DFT results

lithiated spinel lithium manganese(III) oxide by r2SCAN+U → swelling with the Li, against the emptied crystal 12.5 %, mean voltage for removing all the Li 3.33 V, mean binding energy of the Li 3.33 eV per atom, energy above rivals with all the Li removed 67 meV per atom, energy above rivals once emptied of Li 67 meV per atom
LiCo2P3O10 (P21/m, #11) by r2SCAN+U → swelling with the Li, against the emptied crystal 1.6 %, mean voltage for removing all the Li 4.91 V, mean binding energy of the Li 4.91 eV per atom, energy above rivals with all the Li removed 27 meV per atom, energy above rivals once emptied of Li 27 meV per atom